Calculated properties

bare monoclinic WO3(001), etch step HF(g) → F (on 1 W) + H (on 1 O) (HF splitting its H-F bond, starting over W and O), 1.08 nm² cell by HSE06-D3(BJ)//r²SCAN+rVV10 (remark: not checked against measurements; the product is barely a minimum) → energy change from the separated reactants to the product -0.31 eV
H-covered Ge(001)-2×1, reaction Cl(g) + H* → HCl(g) (abstraction by a radical) at a surface Sn atom next to Ge, 2.56 nm² cell by HSE06-D3(BJ)//r²SCAN+rVV10 (remark: not checked against measurements) → reaction energy with both reactants and products at infinite separation -1.74 eV, reaction energy from separated reactants to adsorbed products, before desorption -1.98 eV, product desorption energy 0.24 eV
SiBCN glass (H atomic fraction 8%, model stoichiometry Si28B24N54C8H10), reaction B-C + CH3OH → B-OCH3 + H-C of one molecule with one B-C bond, for one typical 1.6 Å bond joining the target B (neighbors: 2 N, 1 C) to the leaving C (neighbors: 2 B, 2 Si, angles to this bond 92°, 118° and 121°) by r²SCAN on r²SCAN+rVV10 geometries (remark: the same calculation in r2SCAN+rVV10 missed its lab check on reaction energies; the glass is a bond-switching model; this glass's gap and easiest reactions may be those of defects) → reaction energy ΔE referenced to the isolated molecule and the bare glass, negative if favorable 1.78 eV
the reaction MoOI* → MoI* + O* on Mo/Si-terminated tetragonal MoSi2(110) by r²SCAN+rVV10//rev-vdW-DF2 (remark: this method puts whole depositions too far uphill) → reaction energy for separately adsorbed reactants and products 0.80 eV
amorphous SiO2 with an OH coverage of 4.1 nm⁻², etch step (*O)SiF3 + HCl(g) + H2O(g) → *OH + H2O(g) + SiClF3(g) (HCl breaking the last Si-O back bond, with H2O as the proton's relay; once the site has reacted with 2 HF), initial bond lengths at one Si site: Si–F 1.56, 1.57, 1.57 Å, Si–O 1.60 Å, cell area 1.45 nm² by HSE06-D3(BJ)//r²SCAN+rVV10 (remark: not checked against measurements; one patch of a glass that a learned potential made; one site of one small amorphous model; the surface is metastable, as it has a lower form) → energy of the separated products relative to the separated reactants 0.33 eV, reaction energy from the separated reactants to the adsorbed products, before desorption -0.37 eV, ΔE_des for both gaseous products 0.70 eV
cyclo[C(CH3)(NCH3)N(CH3)SiH]* → SiHC(CH3)(NCH3)2* on Ni(111) by optB88-vdW//rev-vdW-DF2 (remark: not checked against measurements) → reaction energy for separately adsorbed reactants and products 0.67 eV
Si(110), with one H on each top Si atom, etch step (*Si)(*SiH)2Si(OH) + OH(g) → (*SiH)2Si(OH)2 + *Si• (OH• breaking the Si-Si back bond), 1.25 nm² cell by HSE06-D3(BJ)//r²SCAN+rVV10 (remark: not checked against measurements) → energy change from the separated reactants to the product -2.41 eV
hydroxylated Al2O3(0001) of the α phase, with 15.3 bridging OH groups per nm², reaction O-H* + (O)2Zr(C5H5)(NMe2)* → (O)3Zr(C5H5)* + HNMe2 (later ligand exchange; following O-H* + ZrCp(NMe2)3 → O-Zr(C5H5)(NMe2)2* + HNMe2 and then O-H* + O-Zr(C5H5)(NMe2)2* → (O)2Zr(C5H5)(NMe2)* + HNMe2; the grafted Zr is bonded to three O of the surface), in-plane supercell area of 1.37 nm² by RPBE//r²SCAN+rVV10 (remark: not checked against measurements; the proton has already passed before the step; the starting fragment isn't quite the equation's) → reaction energy to the separated products -0.10 eV, reaction energy to the bound products, pre-desorption 0.13 eV, gaseous product desorption energy -0.23 eV